First-principles data

We ran LAK on r²SCAN geometries on a Ga atom (bonded to 4 O; 3.12 Å from the defect) at an O vacancy (charge +2; the missing O was bonded to 1 In and 3 Ga; nearest metals Ga at 2.1 Å, Ga at 2.2 Å, Ga at 2.3 Å, In at 2.5 Å and Ga at 3.1 Å) in amorphous In-Ga-Zn oxide (In:Ga:Zn = 1:4:1) (remark: such values missed their lab check; a learned potential made the glass; includes a lasting rearrangement of the glass) and found that its ⁷¹Ga quadrupole coupling constant (C_Q) is 5.5 MHz.

When the band of the O-H stretch of OH bonded to Hf (one mode per cell) at the reacting site after the step O-H* + O-Hf(OH)3* → (O)2Hf(OH)2* + H2O (earlier: HfCl4 binds at O-H and loses Cl as HCl, then H2O replaces the grafted group's Cl with OH, releasing HCl (three times)) on hydroxylated (-111) surface of monoclinic HfO2 with 2.3 terminal OH/nm² and 2.3 bridging OH/nm² (1.3 nm² cell) is calculated with r²SCAN+rVV10 (remark: such values missed their lab check in r2SCAN+rVV10; the product may have lower forms), the harmonic vibrational frequency is 3925 1/cm, the ν_anh (Morse estimate) is 3740 1/cm and the harmonic wavenumber with deuterium substituted for hydrogen is 2861 1/cm.

We ran DD-r²SCAN on Pt at an interstitial site (Pt_i) in alpha-Al2O3 (R-3c) (net spin 0 μB at charge +4 and 1 μB at charge +3) (remark: the same atoms are lower as another defect; an unsure charge correction; such values missed their lab check) and found that its vertical PL energy, conduction band electron captured by the defect at q = +4 is 5.13 eV, its optical ionization energy (vertical) for electron detrapping from charge +3 is 8.91 eV, its vertical emission energy for radiative capture of a hole by the defect in charge state +3 is 1.24 eV and its vertical photoionization energy for hole emission from charge state +4 is 5.02 eV.

When a Zn atom (with a share of the trapped electrons; neighbours O at 1.94, 2.02 and 2.06 Å; nearest metal Zn at 2.38 Å; 2.4 Å from the defect) at interstitial H (charge -1; as a hydroxyl; nearest metals Zn at 2.3 Å, Zn at 2.3 Å, Zn at 2.4 Å, Zn at 2.4 Å and Zn at 2.5 Å) in amorphous Ga-Zn-O with Ga:Zn = 1:5 is calculated with LAK ΔSCF on r²SCAN geometries (remark: not checked against measurements; a learned potential made the glass; it may ionize in a larger cell; metals trap two of the electrons, and in HSE06 such forms are almost never as stable as charge +1; includes a lasting rearrangement of the glass; without the cell's charged background, about 0.2 eV higher per unit of positive charge), the zinc 2p core-level binding energy minus its mean value in the film without defects is -0.60 eV.

When an ordered monolayer of the amine C4H11N (R-NH2 → RNH2*, R = butyl) on uncoated RuAl(110) substrate (3.19 molecules per nm², 2 per cell) is calculated with r²SCAN+rVV10 on rev-vdW-DF2 geometries (remark: not checked against measurements; r2SCAN+rVV10's magnetism here may be an artefact), the energy change per molecule on reaction of the gas with the uncoated surface (negative if energy is released) is -1.47 eV and the work function Φ of the uncoated substrate is 4.82 eV.

When the second intermediate in the aqueous cleavage of the Si-N bond of SiF2-NH in the ring SiF2NH(SiH2NH)3 (a cluster model of silicon nitride) by F⁻ (3 further explicit waters, etchant at 1 mol/L, associative path; at this point: adduct) is calculated with ωB97M-V/SMD//B3LYP-D4, the WBI of the Si–N bond to the leaving group is 0.79, the IAO partial charge of the central Si is 1.88 e, the leaving-nitrogen IAO charge is -1.18 e and the Si–O Wiberg index for the newly created bond is 0.74.

When the Al–Ga complex (Al_Sn–Ga_Sn) in rutile SnO2 (charge -1, spin 1/2, about Cs symmetry, nucleus: Ga with 6 O at 1.95 to 2.23 Å, part of the defect, 2.23 Å from the atom with the most spin) is calculated with r²SCAN on HSE06 geometries (remark: the isotropic part lacks core polarization; in a test radical the isotropic part was over 25% off the all-electron value), the A_iso(⁶⁹Ga) is -30.9 MHz and the b(⁶⁹Ga) (axial hf term, A∥ = a + 2b) is -0.80 MHz.

We ran LAK on r²SCAN geometries on a Ga atom (bonded to 5 O at 1.86 to 2.04 Å) in amorphous Ga-Zn-O with Ga:Zn = 2:1 (defect-free, quenched sample 7) (remark: such values missed their lab check; a learned potential made the glass) and found that its ⁷¹Ga quadrupole coupling constant (C_Q) is -19.1 MHz.